With r2SCAN on r2SCAN+rVV10 geometries, we obtain for one Ne atom in Si₄₀O₄₀N₁₈C₁₀H₁₄ model of amorphous SiOCN with 11 at.% hydrogen (most stable site in a single supercell, center 2.65 Å from the nearest unperturbed host atom, shortest guest–host distance d(Ne–H) = 2.65 Å) (remark: not checked against measurements; the glass is a bond-switching model) a solution energy (from the free gas, negative if bound) of -0.06 eV.
Calculations on one HF molecule in low-k organosilicate glass (SiCOH) with a 1:3 CH3:Si ratio (Si₃₀C₁₀O₅₅H₃₀ supercell) (most stable site in a single supercell, center 2.65 Å from the nearest unperturbed host atom, shortest guest–host distance d(H–O) = 1.70 Å) with rev-vdW-DF2 on r2SCAN+rVV10 geometries (remark: not checked against measurements; the glass is a bond-switching model) yield a solution energy (from the free gas, negative if bound) of -0.52 eV.